Calculated properties

Crystal & Space group & System & Theory & Remark & Calculated electronic band gap [eV] \\
\hline
ScAlWO$_6$ & P$\bar{3}$1c & - & HSE & - & 4.38 \\
SnGeSi & Imm2 & - & HSE & doubtful: it relaxed to a cell whose proportions differ from the given one's by over 8% & 0.00 \\
ZrPtPdZn & Imm2 & - & HSE & - & 0.00 \\
Li2HfCl6 & R-3 & - & HSE06+D3 & - & 5.56 \\
SnCd$_4$Se$_5$ & I$\bar{4}$ & - & HSE & - & 1.87 \\
In5As3S2O & Pmm2 & - & r²SCAN & - & 0.63 \\
YSc$_2$In$_3$S$_6$ & C2/m & lattice parameters set to YSc$_2$In$_3$Se$_6$ values & vdW-DF-cx & - & 0.71 \\
TiNbGe & I4/mmm & lattice parameters set to TiVGe values & r²SCAN & - & 0.00 \\